DFT results

Compound; Symmetry; Theory; E_vac − E_VBM [eV]
(11-20)-oriented magnesium orthostannate surface; #164; r²SCAN; 6.09